Relaxed structures from a DFT study of these cases:
- a 2-atom Mg cluster on Rh(111)
- a single Mg adatom on Rh(111)
- a 3-atom Mg cluster on Rh(111)
- a 4-atom Mg cluster on Rh(111)
- a 5-atom Mg cluster on Rh(111)
- a 6-atom Mg cluster on Rh(111)

They can include metastable forms and reference structures, such as a clean host or a free molecule. Learned potentials proposed many of the starting structures, and made any amorphous part.

A slab (MgRh64), relaxed in PBEsol with the first 32 atoms held:
65
Lattice="10.692 0 0 5.346 9.2596 0 0 0 25.047" pbc="T T F"
Rh 1.336 0.772 1.996
Rh 4.01 0.772 1.996
Rh 6.682 0.772 1.996
Rh 9.356 0.772 1.996
Rh 2.673 3.087 1.996
Rh 5.346 3.087 1.996
Rh 8.019 3.087 1.996
Rh 10.692 3.087 1.996
Rh 4.01 5.401 1.996
Rh 6.682 5.401 1.996
Rh 9.356 5.401 1.996
Rh 12.028 5.401 1.996
Rh 5.346 7.716 1.996
Rh 8.019 7.716 1.996
Rh 10.692 7.716 1.996
Rh 13.365 7.716 1.996
Rh 2.673 1.543 4.178
Rh 5.346 1.543 4.178
Rh 8.019 1.543 4.178
Rh 10.692 1.543 4.178
Rh 4.01 3.858 4.178
Rh 6.682 3.858 4.178
Rh 9.356 3.858 4.178
Rh 12.028 3.858 4.178
Rh 5.346 6.173 4.178
Rh 8.019 6.173 4.178
Rh 10.692 6.173 4.178
Rh 13.365 6.173 4.178
Rh 6.682 8.488 4.178
Rh 9.356 8.488 4.178
Rh 12.028 8.488 4.178
Rh 14.702 8.488 4.178
Rh 2.674 0 6.325
Rh 5.347 0.002 6.323
Rh 8.02 0 6.325
Rh 1.342 2.318 6.33
Rh 4.01 2.32 6.322
Rh 6.684 2.32 6.322
Rh 9.352 2.317 6.33
Rh 2.677 4.628 6.322
Rh 5.347 4.63 6.339
Rh 8.016 4.628 6.322
Rh 10.693 4.63 6.325
Rh 4.014 6.943 6.322
Rh 6.68 6.943 6.322
Rh 9.356 6.945 6.322
Rh 12.03 6.945 6.322
Rh 5.347 9.255 6.33
Rh 1.337 0.772 8.473
Rh 4.008 0.767 8.473
Rh 6.686 0.767 8.473
Rh 9.357 0.772 8.474
Rh 5.347 3.037 8.484
Rh 2.67 3.085 8.484
Rh 8.024 3.085 8.484
Rh 10.693 3.087 8.473
Rh 3.966 5.427 8.483
Rh 6.728 5.428 8.483
Rh 9.363 5.402 8.473
Rh 12.024 5.402 8.473
Rh 5.347 7.721 8.484
Rh 8.023 7.722 8.473
Rh 10.693 7.717 8.469
Rh 13.363 7.722 8.473
Mg 5.348 4.633 10.512

A slab (MgRh64), relaxed in PBEsol with the first 32 atoms held:
65
Lattice="10.692 0 0 5.346 9.2596 0 0 0 25.047" pbc="T T F"
Rh 1.336 0.772 1.996
Rh 4.01 0.772 1.996
Rh 6.682 0.772 1.996
Rh 9.356 0.772 1.996
Rh 2.673 3.087 1.996
Rh 5.346 3.087 1.996
Rh 8.019 3.087 1.996
Rh 10.692 3.087 1.996
Rh 4.01 5.401 1.996
Rh 6.682 5.401 1.996
Rh 9.356 5.401 1.996
Rh 12.028 5.401 1.996
Rh 5.346 7.716 1.996
Rh 8.019 7.716 1.996
Rh 10.692 7.716 1.996
Rh 13.365 7.716 1.996
Rh 2.673 1.543 4.178
Rh 5.346 1.543 4.178
Rh 8.019 1.543 4.178
Rh 10.692 1.543 4.178
Rh 4.01 3.858 4.178
Rh 6.682 3.858 4.178
Rh 9.356 3.858 4.178
Rh 12.028 3.858 4.178
Rh 5.346 6.173 4.178
Rh 8.019 6.173 4.178
Rh 10.692 6.173 4.178
Rh 13.365 6.173 4.178
Rh 6.682 8.488 4.178
Rh 9.356 8.488 4.178
Rh 12.028 8.488 4.178
Rh 14.702 8.488 4.178
Rh 0.001 0 6.315
Rh 2.674 0.004 6.33
Rh 5.348 0 6.315
Rh 8.02 0.002 6.327
Rh 1.341 2.313 6.33
Rh 4.007 2.314 6.33
Rh 6.68 2.317 6.326
Rh 9.361 2.317 6.326
Rh 2.674 4.631 6.315
Rh 5.346 4.626 6.326
Rh 8.02 4.63 6.322
Rh 10.694 4.626 6.326
Rh 4.012 6.945 6.327
Rh 6.687 6.948 6.326
Rh 9.354 6.948 6.326
Rh 12.028 6.944 6.326
Rh 1.303 0.752 8.485
Rh 4.047 0.752 8.484
Rh 6.69 0.772 8.472
Rh 9.352 0.772 8.472
Rh 2.675 3.129 8.484
Rh 5.349 3.088 8.489
Rh 8.021 3.089 8.472
Rh 10.693 3.088 8.489
Rh 4.014 5.407 8.472
Rh 6.686 5.401 8.471
Rh 9.356 5.401 8.472
Rh 12.028 5.408 8.472
Rh 5.344 7.713 8.472
Rh 8.021 7.716 8.489
Rh 10.697 7.712 8.472
Rh 13.367 7.717 8.472
Mg 2.675 1.543 10.527

A slab (MgRh64, net moment 0.9 μB), relaxed in r2SCAN+rVV10 with the first 32 atoms held:
65
Lattice="10.7147 0 0 5.3573 9.2792 0 0 0 25.1" pbc="T T F"
Rh 1.339 0.774 2
Rh 4.019 0.774 2
Rh 6.696 0.774 2
Rh 9.376 0.774 2
Rh 2.679 3.093 2
Rh 5.357 3.093 2
Rh 8.036 3.093 2
Rh 10.715 3.093 2
Rh 4.019 5.412 2
Rh 6.696 5.412 2
Rh 9.376 5.412 2
Rh 12.054 5.412 2
Rh 5.357 7.732 2
Rh 8.036 7.732 2
Rh 10.715 7.732 2
Rh 13.393 7.732 2
Rh 2.679 1.546 4.187
Rh 5.357 1.546 4.187
Rh 8.036 1.546 4.187
Rh 10.715 1.546 4.187
Rh 4.019 3.866 4.187
Rh 6.696 3.866 4.187
Rh 9.376 3.866 4.187
Rh 12.054 3.866 4.187
Rh 5.357 6.186 4.187
Rh 8.036 6.186 4.187
Rh 10.715 6.186 4.187
Rh 13.393 6.186 4.187
Rh 6.696 8.506 4.187
Rh 9.376 8.506 4.187
Rh 12.054 8.506 4.187
Rh 14.733 8.506 4.187
Rh 2.679 -0.001 6.344
Rh 5.357 0 6.341
Rh 8.035 -0.001 6.344
Rh 1.343 2.322 6.349
Rh 4.017 2.323 6.337
Rh 6.697 2.323 6.337
Rh 9.371 2.322 6.349
Rh 2.681 4.637 6.337
Rh 8.033 4.637 6.337
Rh 10.714 4.64 6.344
Rh 4.021 6.958 6.337
Rh 6.693 6.958 6.337
Rh 9.375 6.959 6.34
Rh 12.054 6.959 6.341
Rh 5.357 9.274 6.349
Rh 5.357 4.639 6.352
Rh 1.339 0.773 8.503
Rh 4.016 0.77 8.502
Rh 6.698 0.77 8.502
Rh 9.375 0.773 8.503
Rh 5.357 3.044 8.509
Rh 2.677 3.092 8.51
Rh 8.037 3.092 8.51
Rh 10.714 3.093 8.503
Rh 3.975 5.437 8.509
Rh 6.739 5.437 8.509
Rh 9.378 5.412 8.502
Rh 12.051 5.412 8.502
Rh 5.357 7.733 8.51
Rh 8.037 7.735 8.502
Rh 10.714 7.732 8.497
Rh 13.392 7.735 8.502
Mg 5.358 4.641 10.532

A slab (MgRh64), relaxed in RPBE with the first 32 atoms held:
65
Lattice="10.9002 0 0 5.4501 9.4399 0 0 0 25.5347" pbc="T T F"
Rh 1.362 0.787 2.035
Rh 4.088 0.787 2.035
Rh 6.812 0.787 2.035
Rh 9.538 0.787 2.035
Rh 2.725 3.147 2.035
Rh 5.45 3.147 2.035
Rh 8.175 3.147 2.035
Rh 10.9 3.147 2.035
Rh 4.088 5.506 2.035
Rh 6.812 5.506 2.035
Rh 9.538 5.506 2.035
Rh 12.262 5.506 2.035
Rh 5.45 7.866 2.035
Rh 8.175 7.866 2.035
Rh 10.9 7.866 2.035
Rh 13.625 7.866 2.035
Rh 2.725 1.573 4.259
Rh 5.45 1.573 4.259
Rh 8.175 1.573 4.259
Rh 10.9 1.573 4.259
Rh 4.088 3.933 4.259
Rh 6.812 3.933 4.259
Rh 9.538 3.933 4.259
Rh 12.262 3.933 4.259
Rh 5.45 6.293 4.259
Rh 8.175 6.293 4.259
Rh 10.9 6.293 4.259
Rh 13.625 6.293 4.259
Rh 6.812 8.653 4.259
Rh 9.538 8.653 4.259
Rh 12.262 8.653 4.259
Rh 14.988 8.653 4.259
Rh 2.726 0 6.442
Rh 5.451 0.002 6.44
Rh 8.176 0 6.442
Rh 1.368 2.363 6.448
Rh 4.088 2.365 6.439
Rh 6.814 2.365 6.439
Rh 9.534 2.363 6.448
Rh 2.73 4.718 6.439
Rh 8.172 4.718 6.439
Rh 10.901 4.721 6.442
Rh 4.092 7.078 6.439
Rh 6.81 7.078 6.439
Rh 9.538 7.08 6.44
Rh 12.265 7.08 6.44
Rh 5.451 9.436 6.448
Rh 5.451 4.72 6.457
Rh 1.363 0.787 8.634
Rh 4.086 0.782 8.634
Rh 6.817 0.782 8.634
Rh 9.539 0.787 8.634
Rh 2.722 3.145 8.644
Rh 5.451 3.095 8.644
Rh 8.181 3.145 8.644
Rh 10.901 3.147 8.633
Rh 4.044 5.533 8.644
Rh 6.859 5.533 8.644
Rh 9.545 5.507 8.634
Rh 12.258 5.507 8.634
Rh 5.451 7.872 8.644
Rh 8.179 7.873 8.634
Rh 10.901 7.867 8.629
Rh 13.623 7.872 8.634
Mg 5.452 4.723 10.712

A slab (Mg2Rh64), relaxed in PBEsol with the first 32 atoms held:
66
Lattice="10.692 0 0 5.346 9.2596 0 0 0 25.047" pbc="T T F"
Rh 1.336 0.772 1.996
Rh 4.01 0.772 1.996
Rh 6.682 0.772 1.996
Rh 9.356 0.772 1.996
Rh 2.673 3.087 1.996
Rh 5.346 3.087 1.996
Rh 8.019 3.087 1.996
Rh 10.692 3.087 1.996
Rh 4.01 5.401 1.996
Rh 6.682 5.401 1.996
Rh 9.356 5.401 1.996
Rh 12.028 5.401 1.996
Rh 5.346 7.716 1.996
Rh 8.019 7.716 1.996
Rh 10.692 7.716 1.996
Rh 13.365 7.716 1.996
Rh 2.673 1.543 4.178
Rh 5.346 1.543 4.178
Rh 8.019 1.543 4.178
Rh 10.692 1.543 4.178
Rh 4.01 3.858 4.178
Rh 6.682 3.858 4.178
Rh 9.356 3.858 4.178
Rh 12.028 3.858 4.178
Rh 5.346 6.173 4.178
Rh 8.019 6.173 4.178
Rh 10.692 6.173 4.178
Rh 13.365 6.173 4.178
Rh 6.682 8.488 4.178
Rh 9.356 8.488 4.178
Rh 12.028 8.488 4.178
Rh 14.702 8.488 4.178
Rh 5.347 0.006 6.329
Rh 8.023 -0.001 6.312
Rh 1.345 2.318 6.33
Rh 4.018 2.32 6.338
Rh 6.676 2.32 6.338
Rh 9.35 2.318 6.33
Rh 2.679 4.623 6.324
Rh 5.348 4.626 6.34
Rh 8.017 4.623 6.324
Rh 10.694 4.631 6.324
Rh 4.014 6.945 6.322
Rh 6.681 6.945 6.322
Rh 9.36 6.949 6.327
Rh 12.028 6.949 6.327
Rh 5.348 9.256 6.333
Rh 8.018 9.259 6.312
Rh 3.974 0.749 8.475
Rh 6.724 0.749 8.474
Rh 1.334 0.773 8.473
Rh 9.363 0.773 8.473
Rh 2.662 3.091 8.493
Rh 5.349 3.081 8.548
Rh 8.036 3.091 8.493
Rh 10.695 3.089 8.472
Rh 3.961 5.434 8.475
Rh 6.736 5.434 8.475
Rh 9.367 5.404 8.473
Rh 12.023 5.404 8.474
Rh 5.349 7.721 8.487
Rh 8.02 7.72 8.473
Rh 10.694 7.719 8.491
Rh 13.369 7.72 8.473
Mg 5.349 4.751 10.533
Mg 5.347 1.422 10.551

A slab (Mg2Rh64), relaxed in PBEsol with the first 32 atoms held:
66
Lattice="10.692 0 0 5.346 9.2596 0 0 0 25.047" pbc="T T F"
Rh 1.336 0.772 1.996
Rh 4.01 0.772 1.996
Rh 6.682 0.772 1.996
Rh 9.356 0.772 1.996
Rh 2.673 3.087 1.996
Rh 5.346 3.087 1.996
Rh 8.019 3.087 1.996
Rh 10.692 3.087 1.996
Rh 4.01 5.401 1.996
Rh 6.682 5.401 1.996
Rh 9.356 5.401 1.996
Rh 12.028 5.401 1.996
Rh 5.346 7.716 1.996
Rh 8.019 7.716 1.996
Rh 10.692 7.716 1.996
Rh 13.365 7.716 1.996
Rh 2.673 1.543 4.178
Rh 5.346 1.543 4.178
Rh 8.019 1.543 4.178
Rh 10.692 1.543 4.178
Rh 4.01 3.858 4.178
Rh 6.682 3.858 4.178
Rh 9.356 3.858 4.178
Rh 12.028 3.858 4.178
Rh 5.346 6.173 4.178
Rh 8.019 6.173 4.178
Rh 10.692 6.173 4.178
Rh 13.365 6.173 4.178
Rh 6.682 8.488 4.178
Rh 9.356 8.488 4.178
Rh 12.028 8.488 4.178
Rh 14.702 8.488 4.178
Rh 2.672 0.002 6.324
Rh 5.348 0.003 6.324
Rh 4.01 2.325 6.317
Rh 6.682 2.322 6.328
Rh 9.356 2.319 6.338
Rh 12.03 2.322 6.328
Rh 2.681 4.63 6.345
Rh 5.34 4.63 6.345
Rh 8.018 4.626 6.319
Rh 10.694 4.626 6.32
Rh 4.01 6.928 6.343
Rh 6.677 6.947 6.315
Rh 9.356 6.944 6.322
Rh 12.035 6.947 6.315
Rh 5.345 9.255 6.33
Rh 13.367 9.255 6.33
Rh 1.332 0.766 8.477
Rh 4.01 0.76 8.472
Rh 6.689 0.766 8.477
Rh 9.356 0.77 8.475
Rh 2.673 3.028 8.486
Rh 5.347 3.028 8.486
Rh 8.022 3.087 8.491
Rh 10.69 3.087 8.492
Rh 6.739 5.439 8.458
Rh 9.356 5.399 8.477
Rh 11.974 5.438 8.457
Rh 5.353 7.724 8.481
Rh 8.023 7.724 8.471
Rh 10.69 7.724 8.471
Rh 13.36 7.723 8.482
Rh 4.011 5.421 8.574
Mg 5.594 4.603 10.543
Mg 13.118 4.604 10.543

A slab (Mg2Rh64), relaxed in PBEsol with the first 32 atoms held:
66
Lattice="10.692 0 0 5.346 9.2596 0 0 0 25.047" pbc="T T F"
Rh 1.336 0.772 1.996
Rh 4.01 0.772 1.996
Rh 6.682 0.772 1.996
Rh 9.356 0.772 1.996
Rh 2.673 3.087 1.996
Rh 5.346 3.087 1.996
Rh 8.019 3.087 1.996
Rh 10.692 3.087 1.996
Rh 4.01 5.401 1.996
Rh 6.682 5.401 1.996
Rh 9.356 5.401 1.996
Rh 12.028 5.401 1.996
Rh 5.346 7.716 1.996
Rh 8.019 7.716 1.996
Rh 10.692 7.716 1.996
Rh 13.365 7.716 1.996
Rh 2.673 1.543 4.178
Rh 5.346 1.543 4.178
Rh 8.019 1.543 4.178
Rh 10.692 1.543 4.178
Rh 4.01 3.858 4.178
Rh 6.682 3.858 4.178
Rh 9.356 3.858 4.178
Rh 12.028 3.858 4.178
Rh 5.346 6.173 4.178
Rh 8.019 6.173 4.178
Rh 10.692 6.173 4.178
Rh 13.365 6.173 4.178
Rh 6.682 8.488 4.178
Rh 9.356 8.488 4.178
Rh 12.028 8.488 4.178
Rh 14.702 8.488 4.178
Rh 2.673 0.006 6.329
Rh 1.344 2.319 6.338
Rh 4.002 2.319 6.338
Rh 6.676 2.317 6.33
Rh 9.363 2.317 6.33
Rh 2.673 4.625 6.34
Rh 5.342 4.622 6.324
Rh 8.019 4.63 6.324
Rh 10.696 4.623 6.324
Rh 6.685 6.947 6.327
Rh 9.353 6.947 6.327
Rh 12.031 6.944 6.322
Rh 14.699 6.944 6.322
Rh 10.695 9.258 6.312
Rh 13.365 9.255 6.333
Rh 16.035 9.258 6.312
Rh 1.297 0.748 8.475
Rh 4.049 0.748 8.474
Rh 6.688 0.772 8.473
Rh 9.351 0.772 8.473
Rh 2.673 3.078 8.549
Rh 5.36 3.09 8.492
Rh 8.019 3.088 8.472
Rh 10.678 3.09 8.492
Rh 4.059 5.433 8.476
Rh 6.691 5.403 8.474
Rh 9.347 5.404 8.475
Rh 11.979 5.432 8.476
Rh 5.344 7.719 8.473
Rh 8.019 7.717 8.491
Rh 10.693 7.718 8.473
Rh 13.365 7.719 8.487
Mg 13.362 4.744 10.531
Mg 2.679 1.407 10.55

A slab (Mg2Rh64, net moment 1.5 μB), relaxed in r2SCAN+rVV10 with the first 32 atoms held:
66
Lattice="10.7147 0 0 5.3573 9.2792 0 0 0 25.1" pbc="T T F"
Rh 1.339 0.774 2
Rh 4.019 0.774 2
Rh 6.696 0.774 2
Rh 9.376 0.774 2
Rh 2.679 3.093 2
Rh 5.357 3.093 2
Rh 8.036 3.093 2
Rh 10.715 3.093 2
Rh 4.019 5.412 2
Rh 6.696 5.412 2
Rh 9.376 5.412 2
Rh 12.054 5.412 2
Rh 5.357 7.732 2
Rh 8.036 7.732 2
Rh 10.715 7.732 2
Rh 13.393 7.732 2
Rh 2.679 1.546 4.187
Rh 5.357 1.546 4.187
Rh 8.036 1.546 4.187
Rh 10.715 1.546 4.187
Rh 4.019 3.866 4.187
Rh 6.696 3.866 4.187
Rh 9.376 3.866 4.187
Rh 12.054 3.866 4.187
Rh 5.357 6.186 4.187
Rh 8.036 6.186 4.187
Rh 10.715 6.186 4.187
Rh 13.393 6.186 4.187
Rh 6.696 8.506 4.187
Rh 9.376 8.506 4.187
Rh 12.054 8.506 4.187
Rh 14.733 8.506 4.187
Rh 5.357 0.006 6.343
Rh 2.682 4.631 6.34
Rh 8.032 4.631 6.34
Rh 10.714 4.641 6.345
Rh 4.021 6.96 6.339
Rh 6.693 6.96 6.339
Rh 9.378 6.961 6.346
Rh 12.05 6.961 6.346
Rh 8.032 9.277 6.328
Rh 13.396 9.277 6.328
Rh 1.346 2.322 6.35
Rh 4.026 2.324 6.354
Rh 6.688 2.323 6.354
Rh 9.368 2.322 6.35
Rh 5.357 4.635 6.354
Rh 5.357 9.275 6.354
Rh 1.337 0.773 8.502
Rh 3.982 0.75 8.501
Rh 6.731 0.75 8.501
Rh 9.377 0.773 8.502
Rh 2.67 3.096 8.518
Rh 8.043 3.096 8.519
Rh 10.714 3.095 8.502
Rh 3.969 5.443 8.5
Rh 6.745 5.443 8.5
Rh 9.38 5.415 8.502
Rh 12.048 5.415 8.502
Rh 5.357 7.733 8.517
Rh 8.033 7.735 8.5
Rh 10.714 7.739 8.519
Rh 13.395 7.735 8.499
Rh 5.357 3.086 8.583
Mg 5.356 1.421 10.572
Mg 5.357 4.763 10.552

A slab (Mg2Rh64), relaxed in RPBE with the first 32 atoms held:
66
Lattice="10.9002 0 0 5.4501 9.4399 0 0 0 25.5347" pbc="T T F"
Rh 1.362 0.787 2.035
Rh 4.088 0.787 2.035
Rh 6.812 0.787 2.035
Rh 9.538 0.787 2.035
Rh 2.725 3.147 2.035
Rh 5.45 3.147 2.035
Rh 8.175 3.147 2.035
Rh 10.9 3.147 2.035
Rh 4.088 5.506 2.035
Rh 6.812 5.506 2.035
Rh 9.538 5.506 2.035
Rh 12.262 5.506 2.035
Rh 5.45 7.866 2.035
Rh 8.175 7.866 2.035
Rh 10.9 7.866 2.035
Rh 13.625 7.866 2.035
Rh 2.725 1.573 4.259
Rh 5.45 1.573 4.259
Rh 8.175 1.573 4.259
Rh 10.9 1.573 4.259
Rh 4.088 3.933 4.259
Rh 6.812 3.933 4.259
Rh 9.538 3.933 4.259
Rh 12.262 3.933 4.259
Rh 5.45 6.293 4.259
Rh 8.175 6.293 4.259
Rh 10.9 6.293 4.259
Rh 13.625 6.293 4.259
Rh 6.812 8.653 4.259
Rh 9.538 8.653 4.259
Rh 12.262 8.653 4.259
Rh 14.988 8.653 4.259
Rh 2.723 -0.001 6.429
Rh 5.45 0.006 6.447
Rh 1.37 2.362 6.448
Rh 9.529 2.362 6.448
Rh 2.731 4.712 6.442
Rh 8.168 4.712 6.442
Rh 10.9 4.72 6.442
Rh 4.091 7.079 6.439
Rh 6.809 7.079 6.439
Rh 9.539 7.083 6.444
Rh 12.26 7.083 6.444
Rh 13.626 9.439 6.43
Rh 4.096 2.363 6.455
Rh 6.804 2.363 6.455
Rh 5.45 4.715 6.458
Rh 5.45 9.435 6.452
Rh 1.359 0.787 8.632
Rh 4.051 0.761 8.645
Rh 6.849 0.761 8.645
Rh 9.541 0.788 8.632
Rh 10.9 3.149 8.631
Rh 4.037 5.541 8.645
Rh 6.863 5.541 8.645
Rh 9.545 5.508 8.633
Rh 12.255 5.508 8.633
Rh 5.45 7.869 8.647
Rh 8.174 7.869 8.631
Rh 13.626 7.869 8.631
Rh 2.712 3.15 8.652
Rh 5.45 3.139 8.71
Rh 8.188 3.15 8.652
Rh 10.9 7.868 8.651
Mg 5.449 4.806 10.735
Mg 5.449 1.488 10.756

A slab (Mg3Rh64), relaxed in PBEsol with the first 32 atoms held:
67
Lattice="10.692 0 0 5.346 9.2596 0 0 0 25.047" pbc="T T F"
Rh 1.336 0.772 1.996
Rh 4.01 0.772 1.996
Rh 6.682 0.772 1.996
Rh 9.356 0.772 1.996
Rh 2.673 3.087 1.996
Rh 5.346 3.087 1.996
Rh 8.019 3.087 1.996
Rh 10.692 3.087 1.996
Rh 4.01 5.401 1.996
Rh 6.682 5.401 1.996
Rh 9.356 5.401 1.996
Rh 12.028 5.401 1.996
Rh 5.346 7.716 1.996
Rh 8.019 7.716 1.996
Rh 10.692 7.716 1.996
Rh 13.365 7.716 1.996
Rh 2.673 1.543 4.178
Rh 5.346 1.543 4.178
Rh 8.019 1.543 4.178
Rh 10.692 1.543 4.178
Rh 4.01 3.858 4.178
Rh 6.682 3.858 4.178
Rh 9.356 3.858 4.178
Rh 12.028 3.858 4.178
Rh 5.346 6.173 4.178
Rh 8.019 6.173 4.178
Rh 10.692 6.173 4.178
Rh 13.365 6.173 4.178
Rh 6.682 8.488 4.178
Rh 9.356 8.488 4.178
Rh 12.028 8.488 4.178
Rh 14.702 8.488 4.178
Rh 0.003 0 6.336
Rh 2.669 0.004 6.318
Rh 5.353 0.005 6.318
Rh 8.018 0 6.336
Rh 1.343 2.318 6.331
Rh 4.011 2.329 6.347
Rh 6.679 2.319 6.33
Rh 9.357 2.318 6.336
Rh 2.686 4.624 6.347
Rh 5.336 4.624 6.348
Rh 8.02 4.624 6.318
Rh 10.694 4.624 6.318
Rh 4.011 6.939 6.33
Rh 6.678 6.948 6.318
Rh 9.357 6.946 6.323
Rh 12.036 6.948 6.318
Rh 4.012 0.708 8.457
Rh 1.335 0.766 8.487
Rh 6.689 0.765 8.486
Rh 9.358 0.773 8.479
Rh 2.646 3.072 8.537
Rh 5.377 3.071 8.537
Rh 8.03 3.088 8.485
Rh 10.686 3.088 8.486
Rh 4.013 5.436 8.537
Rh 6.741 5.435 8.457
Rh 9.358 5.399 8.474
Rh 11.975 5.435 8.457
Rh 5.353 7.725 8.485
Rh 8.019 7.719 8.474
Rh 10.697 7.719 8.474
Rh 13.363 7.724 8.486
Mg 4.006 2.058 10.586
Mg 5.576 4.757 10.586
Mg 13.145 4.764 10.586

A slab (Mg3Rh64), relaxed in PBEsol with the first 32 atoms held:
67
Lattice="10.692 0 0 5.346 9.2596 0 0 0 25.047" pbc="T T F"
Rh 1.336 0.772 1.996
Rh 4.01 0.772 1.996
Rh 6.682 0.772 1.996
Rh 9.356 0.772 1.996
Rh 2.673 3.087 1.996
Rh 5.346 3.087 1.996
Rh 8.019 3.087 1.996
Rh 10.692 3.087 1.996
Rh 4.01 5.401 1.996
Rh 6.682 5.401 1.996
Rh 9.356 5.401 1.996
Rh 12.028 5.401 1.996
Rh 5.346 7.716 1.996
Rh 8.019 7.716 1.996
Rh 10.692 7.716 1.996
Rh 13.365 7.716 1.996
Rh 2.673 1.543 4.178
Rh 5.346 1.543 4.178
Rh 8.019 1.543 4.178
Rh 10.692 1.543 4.178
Rh 4.01 3.858 4.178
Rh 6.682 3.858 4.178
Rh 9.356 3.858 4.178
Rh 12.028 3.858 4.178
Rh 5.346 6.173 4.178
Rh 8.019 6.173 4.178
Rh 10.692 6.173 4.178
Rh 13.365 6.173 4.178
Rh 6.682 8.488 4.178
Rh 9.356 8.488 4.178
Rh 12.028 8.488 4.178
Rh 14.702 8.488 4.178
Rh 2.666 -0.001 6.329
Rh 5.347 0.003 6.332
Rh 8.028 -0.001 6.329
Rh 1.332 2.308 6.33
Rh 4.004 2.312 6.332
Rh 6.689 2.312 6.332
Rh 9.361 2.308 6.329
Rh 2.676 4.628 6.331
Rh 5.347 4.637 6.332
Rh 8.017 4.629 6.332
Rh 10.693 4.638 6.309
Rh 9.363 6.941 6.309
Rh 12.022 6.941 6.309
Rh 4.013 6.953 6.329
Rh 6.679 6.953 6.33
Rh 0.001 0 6.361
Rh 1.366 0.787 8.541
Rh 4.02 0.774 8.49
Rh 6.675 0.774 8.49
Rh 9.33 0.789 8.54
Rh 2.68 3.093 8.49
Rh 5.347 3.087 8.472
Rh 8.013 3.094 8.49
Rh 10.693 3.133 8.454
Rh 4.008 5.393 8.489
Rh 6.686 5.393 8.491
Rh 9.359 5.403 8.472
Rh 12.027 5.403 8.472
Rh 5.345 7.685 8.54
Rh 8.06 7.695 8.454
Rh 10.693 7.714 8.472
Rh 13.326 7.693 8.453
Mg 10.701 1.798 10.604
Mg 6.895 8.346 10.604
Mg 14.47 8.369 10.604

A slab (Mg3Rh64, net moment 2.1 μB), relaxed in r2SCAN+rVV10 with the first 32 atoms held:
67
Lattice="10.7147 0 0 5.3573 9.2792 0 0 0 25.1" pbc="T T F"
Rh 1.339 0.774 2
Rh 4.019 0.774 2
Rh 6.696 0.774 2
Rh 9.376 0.774 2
Rh 2.679 3.093 2
Rh 5.357 3.093 2
Rh 8.036 3.093 2
Rh 10.715 3.093 2
Rh 4.019 5.412 2
Rh 6.696 5.412 2
Rh 9.376 5.412 2
Rh 12.054 5.412 2
Rh 5.357 7.732 2
Rh 8.036 7.732 2
Rh 10.715 7.732 2
Rh 13.393 7.732 2
Rh 2.679 1.546 4.187
Rh 5.357 1.546 4.187
Rh 8.036 1.546 4.187
Rh 10.715 1.546 4.187
Rh 4.019 3.866 4.187
Rh 6.696 3.866 4.187
Rh 9.376 3.866 4.187
Rh 12.054 3.866 4.187
Rh 5.357 6.186 4.187
Rh 8.036 6.186 4.187
Rh 10.715 6.186 4.187
Rh 13.393 6.186 4.187
Rh 6.696 8.506 4.187
Rh 9.376 8.506 4.187
Rh 12.054 8.506 4.187
Rh 14.733 8.506 4.187
Rh 2.672 0.003 6.333
Rh 5.363 0.003 6.333
Rh 1.343 2.321 6.347
Rh 6.693 2.321 6.347
Rh 8.035 4.631 6.333
Rh 10.714 4.632 6.333
Rh 4.018 6.955 6.347
Rh 6.69 6.963 6.333
Rh 9.375 6.959 6.34
Rh 12.06 6.962 6.333
Rh 4.018 2.334 6.364
Rh 9.375 2.321 6.359
Rh 2.691 4.632 6.364
Rh 5.345 4.632 6.364
Rh 5.359 9.278 6.359
Rh 13.391 9.278 6.359
Rh 4.017 0.708 8.481
Rh 1.338 0.767 8.513
Rh 6.697 0.767 8.513
Rh 9.375 0.773 8.513
Rh 8.04 3.095 8.513
Rh 10.709 3.095 8.512
Rh 6.751 5.444 8.481
Rh 9.374 5.41 8.501
Rh 11.998 5.444 8.481
Rh 5.361 7.735 8.513
Rh 8.033 7.733 8.501
Rh 10.716 7.733 8.501
Rh 13.388 7.735 8.513
Rh 2.65 3.077 8.568
Rh 5.384 3.076 8.568
Rh 4.017 5.444 8.568
Mg 4.015 2.061 10.602
Mg 5.582 4.767 10.602
Mg 13.17 4.77 10.602

A slab (Mg3Rh64), relaxed in RPBE with the first 32 atoms held:
67
Lattice="10.9002 0 0 5.4501 9.4399 0 0 0 25.5347" pbc="T T F"
Rh 1.362 0.787 2.035
Rh 4.088 0.787 2.035
Rh 6.812 0.787 2.035
Rh 9.538 0.787 2.035
Rh 2.725 3.147 2.035
Rh 5.45 3.147 2.035
Rh 8.175 3.147 2.035
Rh 10.9 3.147 2.035
Rh 4.088 5.506 2.035
Rh 6.812 5.506 2.035
Rh 9.538 5.506 2.035
Rh 12.262 5.506 2.035
Rh 5.45 7.866 2.035
Rh 8.175 7.866 2.035
Rh 10.9 7.866 2.035
Rh 13.625 7.866 2.035
Rh 2.725 1.573 4.259
Rh 5.45 1.573 4.259
Rh 8.175 1.573 4.259
Rh 10.9 1.573 4.259
Rh 4.088 3.933 4.259
Rh 6.812 3.933 4.259
Rh 9.538 3.933 4.259
Rh 12.262 3.933 4.259
Rh 5.45 6.293 4.259
Rh 8.175 6.293 4.259
Rh 10.9 6.293 4.259
Rh 13.625 6.293 4.259
Rh 6.812 8.653 4.259
Rh 9.538 8.653 4.259
Rh 12.262 8.653 4.259
Rh 14.988 8.653 4.259
Rh 2.72 0.005 6.436
Rh 5.454 0.005 6.436
Rh 1.368 2.363 6.446
Rh 6.807 2.362 6.446
Rh 8.172 4.713 6.436
Rh 10.902 4.713 6.436
Rh 4.087 7.073 6.446
Rh 6.805 7.081 6.436
Rh 9.537 7.079 6.44
Rh 12.269 7.081 6.436
Rh 4.087 2.375 6.469
Rh 9.537 2.362 6.454
Rh 2.738 4.712 6.469
Rh 5.437 4.712 6.469
Rh 5.452 9.438 6.454
Rh 13.622 9.438 6.454
Rh 4.087 0.719 8.628
Rh 1.359 0.779 8.645
Rh 6.815 0.779 8.645
Rh 9.537 0.786 8.638
Rh 8.182 3.147 8.645
Rh 10.892 3.147 8.645
Rh 6.87 5.54 8.628
Rh 9.537 5.504 8.633
Rh 12.204 5.54 8.628
Rh 5.454 7.872 8.645
Rh 8.172 7.867 8.633
Rh 10.902 7.867 8.633
Rh 13.62 7.872 8.645
Rh 2.691 3.127 8.706
Rh 5.482 3.127 8.706
Rh 4.087 5.544 8.706
Mg 4.084 2.116 10.785
Mg 5.661 4.839 10.786
Mg 13.415 4.843 10.785
